m-Hf0.5Zr0.5O2 (space group P21/c) with substitutional Y at 6.25% and Gd at 6.25% of cation sites plus charge-compensating vacancies at 3.12% of O sites, fully relaxed, single Hf14Zr14Y2Gd2O62 SQS
functional: PBEsol
remark: not checked against measurements
energy relative to the polar o-phase (Pca2_1): -28.7 meV per formula unit

antipolar Pbca-ZrO2 with 6.25% of the host cations replaced by titanium, fully relaxed, single Zr30Ti2O64 SQS
functional: PBEsol
remark: not checked against measurements
energy relative to the polar o-phase (Pca2_1): -8.2 meV per formula unit

(In,Ta)-codoped Hf0.5Zr0.5O2 in the non-polar Pbcn phase, with In on 3.12% and Ta on 3.12% of cation sites, fully relaxed, single Hf15Zr15InTaO64 SQS
functional: r2SCAN
remark: not checked against measurements
energy relative to the polar o-phase (Pca2_1): 33.6 meV per formula unit

Pb-doped monoclinic ZrO2 (P21/c) with Pb on 3.12% of cation sites and charge-compensating vacancies on 1.56% of O sites, fully relaxed, single Zr31PbO63 SQS
functional: r2SCAN+rVV10
remark: not checked against measurements
energy relative to the polar o-phase (Pca2_1): -20.7 meV per formula unit